Crystal & Case & Method & Remark & Result \\
\hline
hydroxylated (111)-oriented MgO slab with 13.1 bridged OH groups per nm² & Mg atom (in C5H5Mg; bonded to 5 C, and to 3 O of the surface) of the adsorbed product of the step O-H* + MgCp2 → O-Mg(C5H5)* + CpH, coverage 1.09 × 10¹⁴ cm⁻² & HSE06 ΔSCF on r²SCAN+rVV10 geometries & its lab check passed, but had no case like this; the product may have lower forms & core-level Mg 2p3/2 binding-energy shift (relative to the substrate's own line) 1.21 eV \\
α-cristobalite SiO₂(101) with 4.9 Q³ silanols/nm² & Mg atom (in C6H18HfMgN3O; bonded to O and N, and to 2 O of the surface) of the adsorbed product of the step Mg-O-H* + Hf(NMe2)4 → Mg-O-Hf(NMe2)3* + HNMe2 (earlier: MgCp2 binds at O-H and loses Cp as CpH, then H2O replaces the grafted group's Cp with OH, releasing CpH), coverage 0.61 × 10¹⁴ cm⁻² & PBEsol ΔSCF on r²SCAN+rVV10 geometries & not checked against measurements; the product may have lower forms & core-level Mg 2p3/2 binding-energy shift (relative to Mg bonded to 10 C in gaseous MgCp2) -0.94 eV \\